DFT results

| Crystal | Space group | Functional | Absorption of a small sphere in water (400 to 700 nm) [μm²/μm³] | Absorption of a small sphere in water (700 to 1350 nm) [μm²/μm³] |
|---|---|---|---|---|
| Al2 Co1 Mn1 | P4/mmm | DFT (r2SCAN) | 17 | 7.0 |
| Mg4Ni | Ibam | DFT (r2SCAN) | 12 | 2.9 |
| S3 Sc1 Sr2 | P-3m1 | DFT (r2SCAN) | 5.9 | 23 |
| Au1 In3 Sr1 | I4mm | DFT (r2SCAN) | 15 | 5.8 |
| B4 K1 Pt4 | I4/m | DFT (r2SCAN) | 14 | 6.9 |
| Ga2 In1 Rh1 | Cmcm | DFT (r2SCAN) | 11 | 4.5 |
| Au1 K1 | Pm-3m | DFT (r2SCAN) | 5.9 | 0.02 |
| SrCa2Pd2 | C2/c | DFT (r2SCAN) | 39 | 7.4 |
| Ti5S4 | I4/m | DFT (r2SCAN) | 23 | 7.0 |
| Au1 In1 La1 Mg2 | I4mm | DFT (r2SCAN) | 25 | 5.7 |
| Ta4 Zr3 | I4/mmm | DFT (r2SCAN) | 18 | 4.0 |
| Bi2 Ca1 Pt1 | P4/nmm | r2SCAN+rVV10 | 25 | 4.1 |
| TaRuRhGe | I-4m2 | DFT (r2SCAN) | 7.3 | 2.8 |
| Al1 Pd1 Y1 | Pnma | DFT (r2SCAN) | 21 | 4.9 |
| Ba2 P2 Pd1 | C2/m | r2SCAN+rVV10 | 14 | 8.0 |
| Cr1 N2 Ni1 | I-42d | DFT (r2SCAN) | 16 | 6.2 |
| Al4 Ba3 Zn1 | Pmmn | DFT (r2SCAN) | 17 | 4.8 |
| Au3 Ba2 Cu1 Ge4 | P-4m2 | DFT (r2SCAN) | 22 | 6.9 |
| Cu4 K1 Se3 | P4/mmm | DFT (r2SCAN) | 6.3 | 11 |
| Co1 Fe2 | P-3m1 | DFT (r2SCAN) | 14 | 5.6 |
| Ca1 Sc2 Se4 Y1 | P2/m | DFT (r2SCAN) | 26 | 21 |
| Ag2 Ba1 Sn2 | P4/nmm | DFT (r2SCAN) | 25 | 7.0 |
| Ga8 Pt1 Y2 | P4/mmm | DFT (r2SCAN) | 12 | 4.0 |
| Ge3 Y2 Zn6 | P-62m | DFT (r2SCAN) | 7.9 | 2.1 |
| Nb4 S8 Sb1 | P6_3/mmc | DFT (r2SCAN) | 8.4 | 3.0 |
| Ag4 Mg2 Sr1 Zn1 | R-3m | DFT (r2SCAN) | 19 | 2.6 |
| Ir1 Mo1 Pt1 | Imm2 | DFT (r2SCAN) | 6.5 | 2.7 |
| Hf3AuC | Cmcm | DFT (r2SCAN) | 20 | 5.4 |
| Pd3 Sc2 Zn1 | P-3m1 | DFT (r2SCAN) | 28 | 4.9 |
| B6 C3 Nb1 Th2 | P6/mmm | DFT (r2SCAN) | 18 | 5.0 |
| Cu1 Hf2 In1 | P4/mmm | DFT (r2SCAN) | 18 | 5.1 |
| Ba2 Ga3 Ge5 | P-4m2 | DFT (r2SCAN) | 11 | 3.8 |